Simulation summary

Compound, Symmetry, Theory, Result
CuTlO, P2_1/m, r2SCAN, calculated VBM–CBM gap 0.0 eV
BiIn4Au5, P3m1, r2SCAN, unit cell dimension a 4.524 Å; unit cell dimension c 13.24 Å; mass per unit volume 11.70 g/cm³; average nearest-neighbour interatomic distance 2.803 Å